Calculated properties

DyNi2O6 (#162) / PBEsol+SOC / magnetic moment: 0.65 μB/atom
TaPt (#63), +3% biaxial strain in the (010) plane, other dimensions held / r²SCAN (remark: without LO-TO splitting) / highest optical phonon frequency at Γ: 157 cm-1